Simulation summary

crystal; space group; case; theory; remark; result
Pb1 S4 Sn3; Pm; -; r2SCAN+rVV10; -; computed band gap 0.6 eV
Ga1 Pd1 Sc1; Pnma; -; SOGGA; doubtful: it includes the strain energy of another functional's geometry; formation energy -0.9 eV/atom
Mo1 N4 Ta1 W2 (11-20) surface; P-6m2; 4.3 Å film; PET-OMat-S (machine-learned potential); -; surface energy 2.2 J/m2
SrZn4Ge3; P4/mmm; neutral Zn interstitial, 32-atom cell; hybrid DFT (HSE06); -; density of states within about 0.4 eV of the Fermi level 0.179 states/eV per atom
Au1 In1 Sn1 (110) surface; F-43m; 4.7 Å film; SCAN+rVV10; doubtful: it includes the strain energy of another functional's geometry; surface energy 0.7 J/m2
Ga1 Sn1 Te1; R-3m; 2D sheet, 2 layers; r2SCAN+D3(BJ); -; cleavage energy 0.2 J/m2
Pd3Ni3AgAu2In6; R3; -; hybrid DFT (HSE06); -; "density of states within about 0.4 eV of the Fermi level 0.364 states/eV per atom; energy of mixing from PdNiAuIn2 and PdNiAgIn2 in the P3m1 structure 1.023 meV/atom"
Cd1 S1 Te2 Zn2 (100) surface; I-4m2; 4.2 Å film; rMS-RPBEl; doubtful: it includes the strain energy of another functional's geometry; surface energy 0.1 J/m2
Au1 S2 Tl1; P4/mbm; Ni incorporated on the Au sublattice, 1 in 8; DFT (r2SCAN); -; substitution energy -0.3 eV
zinc-blende ZnS; F-43m; Pd incorporated on the Zn sublattice, 1 in 16; DFT (r2SCAN); -; "net spin moment of the cell 2 μB; largest spin moment on one atom 0.874 μB"
C2 Hf1 Sc3 Sn2; P3m1; -; PET-MAD-S 1.6 (machine-learned potential); -; formation energy -0.8 eV/atom
Al2 Nb1 Ni1; I-4m2; Cd incorporated on the Al sublattice (site 2 of 2), 25% Cd; hybrid DFT (HSE06); -; density of states within about 0.4 eV of the Fermi level 0.520 states/eV per atom
4H-Ag; P63/mmc; Fe substituting for Ag (site 1 of 2), 1 in 36; DFT (r2SCAN); doubtful; net spin moment of the cell 2.737 μB
Ag1 Ba3 O9 Sb2; P-3m1; neutral H interstitial, 45-atom cell, from the pure elements; DFT-LDA; doubtful: it includes the strain energy of another functional's geometry; formation energy -1.4 eV
CuBSTe; I212121; -; HSE03+SOC; -; electron effective mass 0.37 m_e
As3 Au6 Cs2 Rb4 Sb1; Pm; -; DFT (PBEsol); -; volume 31 Å³/atom
Zr3Au; P4/mmm; Li substituting for Au, 1 in 8; WC; -; density of states within about 0.4 eV of the Fermi level 0.879 states/eV per atom
AgCl (silver chloride); R3m; Zn incorporated on the Ag sublattice (site 1 of 4), 1 in 16; DFT (PBEsol); -; "lattice constant a 4.131 Å; lattice constant c 40.85 Å; mean distance from the doped site to its 4 nearest neighbours 2.305 Å; change in volume per atom -1.292 %"
Bi2 La1 Sb2 (001) surface; Cmcm; 7.1 Å film; DFT (PBEsol); -; computed band gap 0.0 eV
Ge2 Nb1 Ni1; P4/nmm; neutral interstitial Nb, 32-atom cell, from the pure elements; DFT (r2SCAN); doubtful; formation energy 4.5 eV
CuPt4Pd3; Fmmm; -; DFT (PBEsol); -; computed band gap 0.0 eV
Al2 Sc3 Zn1; P4/mmm; Li incorporated on the Zn sublattice, 1 in 4; HISS; -; density of states within about 0.4 eV of the Fermi level 0.375 states/eV per atom
Cd3HgS3Se; Cm; (010) surface, 4.2 Å film; DFT (r2SCAN); -; electron affinity 3.8 eV
Ba5SrS6; C2/m; -; DFT (PBEsol); doubtful; electron effective mass 0.43 m_e
CoNi4Si10; I4/m; -; vdW-DF-C09; -; density of states within about 0.4 eV of the Fermi level 0.224 states/eV per atom
Rh8Pt; -; (110) film, about 11 Å thick ({100} on the underlying cubic axes), with Co for the outermost Rh; DFT (PBEsol); -; "density of states within about 0.2 eV of the Fermi level 1.436 states/eV per atom; spin polarisation near the Fermi level -34.98 %; largest spin moment on one atom 2.001 μB"
Cl2 Li1 (100) surface; P-1; 7.0 Å film; HISS; doubtful: it includes the strain energy of another functional's geometry; surface energy 0.1 J/m2
Ir7 Nb1; Fm-3m; neutral Ir-site vacancy (next to 10 Ir and 2 Nb), 32-atom cell; hybrid DFT (HSE06); -; density of states within about 0.4 eV of the Fermi level 0.594 states/eV per atom
Co1 Ga1 Sn1; F-43m; Si incorporated on the Ga sublattice, 1 in 8; PET-OMat-S (machine-learned potential); -; substitution energy 0.0 eV
Ca3 S1 Te2; P-3m1; neutral Li interstitial, 24-atom cell, from the pure elements; DFT-LDA; doubtful: it includes the strain energy of another functional's geometry; formation energy 0.2 eV
Ca1 Fe2 P1 Si1 (100) surface; I4mm; 3.9 Å film; DFT (r2SCAN); doubtful; work function 3.9 eV
HfN (hafnium nitride); -; slab model of the (11-20) surface, about 8 Å thick, with Mo for the outermost Hf; DFT (r2SCAN); -; work function 4.2 eV